Computed values

When Sn2PbGeSe2Te2 (Pm, No. 6) (under biaxial strain of +0.8% in the (001) plane) is calculated with r2SCAN+rVV10, the mean atomic volume is 30 Å³ per atom.
When Zr3ScAg4 (I4mm, No. 107) is calculated with r2SCAN, the mean atomic volume is 20 Å³ per atom.
We ran PBEsol on ZrNi2P2 (I4/mmm, No. 139) (under biaxial strain of +0.5% in the (100) plane) and found that its mean atomic volume is 13 Å³ per atom.
We ran r2SCAN+D3(BJ)-ATM on MgCdSnSeS2 (Cm, No. 8) and found that its mean atomic volume is 22 Å³ per atom.